{"formula": "elemental silicon (Si)", "case": "complex of a substitutional Zn impurity and Cr at an interstitial site, charge +1, spin 3/2, about C3v symmetry, nucleus: Si with 4 Si at 2.35 to 2.37 Å, 6.03 Å from the atom with the most spin, mean of 6 alike", "xc": "HSE06", "remark": "may be spin-contaminated; the isotropic part lacks core polarization", "isotropic ²⁹Si hyperfine coupling a [MHz]": 2.61, "axial ²⁹Si hyperfine coupling b (A∥ = a + 2b) [MHz]": 0.90}
{"formula": "4H-carborundum", "case": "complex of a substitutional Cl impurity at the C site and F at an interstitial site, 4H polytype, charge -1, spin 1/2, on the hexagonal site of C, about C1 symmetry, nucleus: Si with 4 C at 1.85 to 1.88 Å, 2.65 Å from the atom with the most spin", "xc": "HSE06", "remark": "the isotropic part lacks core polarization", "isotropic ²⁹Si hyperfine coupling a [MHz]": -43.7, "axial ²⁹Si hyperfine coupling b (A∥ = a + 2b) [MHz]": -1.29}